Calculated properties

| Crystal | Symmetry | Case | Functional | Remark | Conduction-band effective mass [m_e] |
|---|---|---|---|---|---|
| HfLi8O6 | R-3 | +3% [0001] uniaxial strain | GLLB-SC | - | 0.68 |
| ordered Sn0.5Ge0.5O2 | F-43m | - | PBEsol+U | - | 0.28 |
| MgTiO3 | Pm-3m | - | AM05 | - | 0.32 |
| ordered Ge0.4Si0.6 | C2/m | -1% (001) biaxial strain | GFN1-xTB (tight binding) | doubtful: the gap is so narrow that the bands may be inverted | 0.33 |
| ordered W0.25Mo0.75S2 | Cm | - | vdW-DF-C09 | doubtful | 0.61 |
| Ag2Mg3S4 | P-43m | - | DFT (PBEsol) | - | 0.14 |
| ordered Ge0.5Si2.5N4 | Pm | +2% [010] uniaxial strain | GFN1-xTB (tight binding) | - | 0.87 |
| ordered Sc0.25Al0.75N | Pm-3m | - | r2SCAN meta-GGA | - | 0.41 |
| PbAl2TiO6 | P4/mmm | at 2.5 GPa | DFT (PBE) | doubtful | 1.17 |
| ordered Ge0.5Si0.5O2 | P321 | - | vdW-DF-cx | - | 0.90 |
| Pb2ZrTiO6 | P4mm | -2% biaxial strain in the (100) plane | GLLB-SC | doubtful | 0.46 |
| ordered In0.75Ga0.25Se0.75S0.25 | - | 2D sheet, biaxially strained in plane by -1.2% | revPBE+D3(BJ) | - | 0.20 |
| ordered Ge1.5Si1.5N4 | Pm | -0.75% [100] uniaxial strain | DFT (PBEsol) | - | 0.36 |
| GeBi3SbTe7 | P3m1 | -2.25% biaxial strain in (0001), no Poisson relaxation | DFT-LDA | - | 0.10 |
| HfZrGe2O8 | Pmmm | +1% biaxial strain in the (001) plane | DFT (PBE) | - | 0.24 |
| AlGaO3 | R3c | +1.6% biaxial strain in (0001), no Poisson relaxation | DFT (PBE) | - | 0.30 |
| ordered Ge0.25Si0.75O2 | C2 | -1.5% [010] uniaxial strain | RPBE | - | 0.66 |
| AuCuClI | Pmm2 | constrained to the NaAuClI lattice | PBE+D3(BJ) | doubtful: the gap is so narrow that the bands may be inverted | 0.12 |
| Sn2HfSiO8 | Pmmm | +1% (001) biaxial strain | DFT (PBEsol) | - | 0.27 |
| sulvanite-type TaCu3Se4 | P-43m | +2.4% axial strain along [111] at fixed cross-section | r2SCAN meta-GGA | - | 1.07 |
| ordered ZnS0.5Se0.5 | P-4m2 | -0.75% (110) biaxial strain | GLLB-SC | - | 0.15 |
| monoclinic HfO2 | - | +1% biaxial strain in (010), no Poisson relaxation | DFT-LDA | - | 1.47 |
| YSc2In2N5 | R3m | - | DFT (PBEsol) | - | 0.55 |
| GeC | P3m1 | -1.5% (0001) biaxial strain | GFN1-xTB (tight binding) | - | 0.37 |
| TiSnPb2O6 | Pm | - | WC | - | 0.57 |
| MgZn2O3 | Cc | -3% uniaxial strain along [001] | DFT (PBEsol) | - | 0.24 |
| TiSnBa2O6 | P4mm | strained +3% in shear between [001] and [100] | DFT-LDA | - | 0.50 |
| cubic perovskite SnPbO3 | Pm-3m | constrained to the CaSnO3 lattice | GLLB-SC | - | 0.31 |
| Sc2O2S | P63/mmc | +1.5% [1-100] uniaxial strain | DFT (PBEsol) | - | 0.79 |
| YLaGeI2 | - | 2D sheet, biaxially strained in plane by +1.5% | PW91+SOC | - | 0.29 |
| V2MgO6 | C2/m | - | WC | doubtful | 2.75 |
| CdZnSSe | Pmm2 | +0.8% biaxial strain in the (001) plane | GLLB-SC | - | 0.14 |